Formula & System & Theory & Remark & Result \\
\hline
CH$_2$C(CH$_2$)CHO(ads) → CH$_2$C(CH$_2$)CO(ads) + H(ads) on the Ru(0001) surface & - & harmonic transition-state theory on optB88-vdW//rev-vdW-DF2 & the same calculation in rev-vdW-DF2 missed its lab check on barriers & log10 of the forward rate constant in s⁻¹ (200 °C) 9.9; log10 of the forward rate constant in s⁻¹ (300 °C) 10.5; log10 of the forward rate constant in s⁻¹ (400 °C) 10.9; log10 of the backward rate constant in s⁻¹ (300 °C, per site at unit coverages) 8.5 \\
the reaction HCO* → CO* + H* on Al-terminated Al3Ti(110) & - & harmonic transition-state theory on rev-vdW-DF2 & this method missed its lab check on barriers & log10 of the forward rate constant in s⁻¹ (200 °C) 9.3; log10 of the forward rate constant in s⁻¹ (300 °C) 10.1; log10 of the forward rate constant in s⁻¹ (400 °C) 10.7; log10 of the backward rate constant in s⁻¹ (300 °C, per site at unit coverages) 8.3 \\
the reaction MoO(OH)* + H* → MoO* + H2O* on Mo(110) & - & harmonic transition-state theory on r2SCAN+rVV10//rev-vdW-DF2 & the same calculation in rev-vdW-DF2 missed its lab check on barriers; the saddle is only one stage's, and another may be higher; DFT didn't follow the whole path & log10 of the forward rate constant in s⁻¹ (200 °C, per site at unit coverages) -8.1; log10 of the forward rate constant in s⁻¹ (300 °C, per site at unit coverages) -4.2; log10 of the forward rate constant in s⁻¹ (400 °C, per site at unit coverages) -1.5; log10 of the backward rate constant in s⁻¹ (300 °C, per site at unit coverages) 10.0 \\
elementary step MoON* → MoO* + N* over Mo/N-terminated β-Mo$_2$N(001) & - & harmonic transition-state theory on rev-vdW-DF2 & this method missed its lab check on barriers & log10 of the forward rate constant in s⁻¹ (200 °C) 1.5; log10 of the forward rate constant in s⁻¹ (300 °C) 3.6; log10 of the forward rate constant in s⁻¹ (400 °C) 5.0; log10 of the backward rate constant in s⁻¹ (300 °C, per site at unit coverages) 5.3 \\
SiF$_3$CH$_3$* → SiF$_2$CH$_3$* + F* on the Si-terminated C54-TiSi$_2$(111) surface & - & harmonic transition-state theory on RPBE//rev-vdW-DF2 & the reactant is unbound in this method, so this means little & log10 of the forward rate constant in s⁻¹ (200 °C) -1.4; log10 of the forward rate constant in s⁻¹ (300 °C) 0.9; log10 of the forward rate constant in s⁻¹ (400 °C) 2.5 \\
CNH$_2$* -> NH$_2$* + C* at the Si-terminated tetragonal WSi$_2$ (112) surface & - & harmonic transition-state theory on rev-vdW-DF2 & this method missed its lab check on barriers; the surface itself rearranges & log10 of the forward rate constant in s⁻¹ (200 °C) 3.0; log10 of the forward rate constant in s⁻¹ (300 °C) 4.6; log10 of the forward rate constant in s⁻¹ (400 °C) 5.8; log10 of the backward rate constant in s⁻¹ (300 °C, per site at unit coverages) -0.6 \\
CH$_2$CCH(ads) → CHCCH(ads) + H(ads) on the Rh(211) surface & - & harmonic transition-state theory on r2SCAN+rVV10//rev-vdW-DF2 & the same calculation in rev-vdW-DF2 missed its lab check on barriers; the slab's lower magnetic state isn't used & log10 of the forward rate constant in s⁻¹ (200 °C) 7.9; log10 of the forward rate constant in s⁻¹ (300 °C) 8.9; log10 of the forward rate constant in s⁻¹ (400 °C) 9.5; log10 of the backward rate constant in s⁻¹ (300 °C, per site at unit coverages) 6.3 \\
SiH$_2$CH$_3$(ads) → SiHCH$_3$(ads) + H(ads) on the Ni(111) surface & - & harmonic transition-state theory on RPBE//rev-vdW-DF2 & - & log10 of the forward rate constant in s⁻¹ (200 °C) 13.0; log10 of the forward rate constant in s⁻¹ (300 °C) 13.1; log10 of the forward rate constant in s⁻¹ (400 °C) 13.1; log10 of the backward rate constant in s⁻¹ (300 °C, per site at unit coverages) 10.5 \\
F atom transfer from adsorbed SiH$_2$F$_2$ to the Si-terminated CoSi$_2$(111) surface, leaving SiH$_2$F* & - & harmonic transition-state theory on optB88-vdW//rev-vdW-DF2 & the same calculation in rev-vdW-DF2 missed its lab check on barriers & log10 of the forward rate constant in s⁻¹ (200 °C) 1.9; log10 of the forward rate constant in s⁻¹ (300 °C) 3.6; log10 of the forward rate constant in s⁻¹ (400 °C) 4.8; log10 of the backward rate constant in s⁻¹ (300 °C, per site at unit coverages) 1.9; log10 of the reaction probability per collision from the gas (300 °C) -9.3 \\
CCCHCHCC* → CCHCHCC* + C* on Al/Ni-terminated NiAl(110) & - & harmonic transition-state theory on rev-vdW-DF2 & this method missed its lab check on barriers & log10 of the forward rate constant in s⁻¹ (200 °C) -6.6; log10 of the forward rate constant in s⁻¹ (300 °C) -3.2; log10 of the forward rate constant in s⁻¹ (400 °C) -0.9; log10 of the backward rate constant in s⁻¹ (300 °C, per site at unit coverages) 1.8 \\
CHNH$_2$* → NH$_2$* + CH* on Al/Rh-terminated RhAl(110) & - & harmonic transition-state theory on optB88-vdW//rev-vdW-DF2 & the same calculation in rev-vdW-DF2 missed its lab check on barriers & log10 of the forward rate constant in s⁻¹ (200 °C) 3.5; log10 of the forward rate constant in s⁻¹ (300 °C) 5.1; log10 of the forward rate constant in s⁻¹ (400 °C) 6.3; log10 of the backward rate constant in s⁻¹ (300 °C, per site at unit coverages) 5.1 \\
reaction cyclo[C(CH2CH3)CH2CH2CHCH]* → EtCpH* + H* on Si-terminated IrSi(011) (axes b < a < c) & EtCpH: 1-ethylcyclopentadiene & harmonic transition-state theory on optB88-vdW//rev-vdW-DF2 & the same calculation in rev-vdW-DF2 missed its lab check on barriers & log10 of the forward rate constant in s⁻¹ (200 °C) 1.8; log10 of the forward rate constant in s⁻¹ (300 °C) 3.8; log10 of the forward rate constant in s⁻¹ (400 °C) 5.2; log10 of the backward rate constant in s⁻¹ (300 °C, per site at unit coverages) 3.8 \\
the reaction SiCl2CH3* → SiClCH3* + Cl* on Cu(111) & - & harmonic transition-state theory on rev-vdW-DF2 & this method missed its lab check on barriers & log10 of the forward rate constant in s⁻¹ (200 °C) 10.2; log10 of the forward rate constant in s⁻¹ (300 °C) 10.6; log10 of the forward rate constant in s⁻¹ (400 °C) 10.9; log10 of the backward rate constant in s⁻¹ (300 °C, per site at unit coverages) 10.6 \\
the reaction Al(CH3CH(CH2)CH3)3* + CoCl2* → Al(CH3CH(CH2)CH3)3Cl* + CoCl* on Al/Co-terminated CoAl(110) & - & harmonic transition-state theory on RPBE//rev-vdW-DF2 & may include the slab's own magnetism; the program warned about an electronic state; only an estimate, as no saddle converged & log10 of the forward rate constant in s⁻¹ (200 °C, per site at unit coverages) 11.7; log10 of the forward rate constant in s⁻¹ (300 °C, per site at unit coverages) 11.8; log10 of the forward rate constant in s⁻¹ (400 °C, per site at unit coverages) 11.8 \\
SiH$_3$Cl* dissociation to SiH$_3$* + Cl* over Si-precovered, Si-terminated tetragonal MoSi$_2$(112) (16.9 adatoms/nm²) & 1.24 nm² cell & harmonic transition-state theory on optB88-vdW//rev-vdW-DF2 & the same calculation in rev-vdW-DF2 missed its lab check on clean surfaces' barriers; the surface itself rearranges; the layer rearranges into a lower form than its reference; the layer has a lower arrangement that the search missed; counts from the reactant's rearranged layer & log10 of the forward rate constant in s⁻¹ (200 °C) 4.8; log10 of the forward rate constant in s⁻¹ (300 °C) 6.0; log10 of the forward rate constant in s⁻¹ (400 °C) 6.8; log10 of the backward rate constant in s⁻¹ (300 °C, per site at unit coverages) -5.7 \\
IrF_ad → Ir_ad + F_ad on IrAl (110) (Al/Ir termination) & - & harmonic transition-state theory on rev-vdW-DF2 & this method missed its lab check on barriers & log10 of the forward rate constant in s⁻¹ (200 °C) 1.7; log10 of the forward rate constant in s⁻¹ (300 °C) 3.6; log10 of the forward rate constant in s⁻¹ (400 °C) 4.9; log10 of the backward rate constant in s⁻¹ (300 °C, per site at unit coverages) 5.0 \\
splitting of CCHCHCHC* into CHCHC* and CHC* on the TaSi$_2$(10$\bar{1}$2) surface with silicon as the outermost layer & - & harmonic transition-state theory on RPBE//rev-vdW-DF2 & the surface itself rearranges & log10 of the forward rate constant in s⁻¹ (200 °C) 3.7; log10 of the forward rate constant in s⁻¹ (300 °C) 5.4; log10 of the forward rate constant in s⁻¹ (400 °C) 6.5; log10 of the backward rate constant in s⁻¹ (300 °C, per site at unit coverages) -0.5 \\
scission of a ring bond in cyclo[CCHCHCHCH]*, yielding CHCHCHCHC*, on Ir(111) & - & harmonic transition-state theory on rev-vdW-DF2 & this method missed its lab check on barriers & log10 of the forward rate constant in s⁻¹ (200 °C) 4.1; log10 of the forward rate constant in s⁻¹ (300 °C) 5.6; log10 of the forward rate constant in s⁻¹ (400 °C) 6.8; log10 of the backward rate constant in s⁻¹ (300 °C) -1.1 \\
reaction Ni(CH3CH(CH2)NCHCHNCH(CH3)CH3)(iPr-dad)* → Ni(iPr-dad)* + CH3CH(CH2)NCHCHNCH(CH3)CH3* on Ni-terminated δ-Ni2Si(100) (axes b < a < c) & iPr-dad: 1,4-diisopropyl-1,4-diazabutadiene & harmonic transition-state theory on rev-vdW-DF2 & this method missed its lab check on barriers; the barrier may be too low, as DFT didn't follow the whole path & log10 of the forward rate constant in s⁻¹ (200 °C) 10.0; log10 of the forward rate constant in s⁻¹ (300 °C) 10.7; log10 of the forward rate constant in s⁻¹ (400 °C) 11.2; log10 of the backward rate constant in s⁻¹ (300 °C, per site at unit coverages) 3.3 \\
C2(ads) → 2 C(ads) on W(110) & - & harmonic transition-state theory on RPBE//rev-vdW-DF2 & - & log10 of the forward rate constant in s⁻¹ (200 °C) -6.0; log10 of the forward rate constant in s⁻¹ (300 °C) -2.6; log10 of the forward rate constant in s⁻¹ (400 °C) -0.2; log10 of the backward rate constant in s⁻¹ (300 °C, per site at unit coverages) 0.2 \\
the reaction SiHCH3* → SiCH3* + H* on Si-terminated PtSi(011) (axes b < a < c) & - & harmonic transition-state theory on RPBE//rev-vdW-DF2 & - & log10 of the forward rate constant in s⁻¹ (200 °C) 7.9; log10 of the forward rate constant in s⁻¹ (300 °C) 8.8; log10 of the forward rate constant in s⁻¹ (400 °C) 9.4; log10 of the backward rate constant in s⁻¹ (300 °C, per site at unit coverages) 4.8 \\
the reaction CH3I* → CH3* + I* on Al-terminated θ-CuAl2(001) & - & harmonic transition-state theory on optB88-vdW//rev-vdW-DF2 & the same calculation in rev-vdW-DF2 missed its lab check on barriers & log10 of the forward rate constant in s⁻¹ (200 °C) 6.6; log10 of the forward rate constant in s⁻¹ (300 °C) 7.6; log10 of the forward rate constant in s⁻¹ (400 °C) 8.3; log10 of the backward rate constant in s⁻¹ (300 °C, per site at unit coverages) -7.4; log10 of the reaction probability per collision from the gas (300 °C) -2.6 \\
F atom transfer from adsorbed SiF$_3$CH$_3$ to the Si-terminated Mo$_3$Si(110) surface, leaving SiF$_2$CH$_3$* & - & harmonic transition-state theory on RPBE//rev-vdW-DF2 & the reactant is unbound in this method, so this means little & log10 of the forward rate constant in s⁻¹ (200 °C) 0.2; log10 of the forward rate constant in s⁻¹ (300 °C) 2.2; log10 of the forward rate constant in s⁻¹ (400 °C) 3.7 \\
scission of AlH(CH$_3$)$_2$I* into AlH(CH$_3$)$_2$* and I* on γ-TiAl(110) terminated by Al & - & harmonic transition-state theory on r2SCAN+rVV10//rev-vdW-DF2 & the same calculation in rev-vdW-DF2 missed its lab check on barriers; an adsorbate has partly split; only an estimate, as no saddle converged; the slab's lower magnetic state isn't used & log10 of the forward rate constant in s⁻¹ (200 °C) 9.8; log10 of the forward rate constant in s⁻¹ (300 °C) 10.2; log10 of the forward rate constant in s⁻¹ (400 °C) 10.5 \\